formula  symmetry  system  experiment  theory  lattice parameter a [Å]  c-axis length [Å]  density ρ [g/cc]  avg. NN distance r_NN [Å]  minimum Sc–neighbor distance d_min [Å]
rhombohedral Sc₂O₃  #167  P = 4 GPa  Sc2O3 (cubic, Ia-3) at ambient pressure: density 3.841 g/cm³ (theoretical density)  DFT (r2SCAN)  5.320  14.13  3.969  2.058  2.058